Simulation summary

Calculations on the initial uptake of MoCl5 after the inhibitor acetylacetone (enol) (100 Pa; a full layer wherever it stays) on clean Co(0001) surface versus an a-SiO2 surface with 4.1 OH groups per nm² (at 10 Pa precursor) with transition-state theory on r2SCAN+rVV10 (no better than guessing on published processes) (remark: this method missed its lab check on sticking probabilities; first steps on ideal surfaces, not a film's selectivity; one patch of a glass that a learned potential made; the limits are for a further step that takes 1 s or no time; the slab has a lower form; this approach missed its lab check on selectivity; uptake on Co(0001) is rough; uptake on SiO2 may be too low) yield a lower bound on the uptake rate on Co(0001) relative to that on SiO2 at 400 °C, as log10 of -3.2, a lower bound on the uptake rate on Co(0001) relative to that on SiO2 at 550 °C, as log10 of -5.1, an upper limit of log10 of the uptake rate on Co(0001) over that on SiO2 at 400 °C of 1.8 and an upper limit of log10 of the uptake rate on Co(0001) over that on SiO2 at 550 °C of 2.2.